Y(0001)–ML h-BN interface | r2SCAN+rVV10 with HSE06 band edges | electron Schottky barrier: 1.449 eV | hole Schottky barrier: 4.172 eV
a-Si₀.₉B₀.₁O₁.₉₅ on top of ML WSe₂ | r2SCAN with hybrid band edges (remark: a learned potential made the glass; this method failed its lab check) | conduction band offset of the insulator with respect to the semiconductor: 2.631 eV | valence band offset of the semiconductor with respect to the insulator: 5.627 eV
W₂B(101) (CuAl2 type) with a CuZn(110) overlayer | r2SCAN+rVV10 | work of separation: 3.84 J m-2 | adhesion energy Wad (capped at twice the metal's surface energy): 3.23 J m-2 | Young's contact angle: 0 ° | interlayer distance at the interface: 1.70 angstrom
β-(Al₀.₇₅In₀.₂₅)₂O₃/β-(Al₀.₂₅Ga₀.₇₅)₂O₃ heterostructure on a (2̄01) β-Ga₂O₃ substrate | a dielectric-dependent hybrid + SOC (remark: this method failed a lab check: barrier for holes) | valence band offset of the first layer with respect to the second layer: -0.066 eV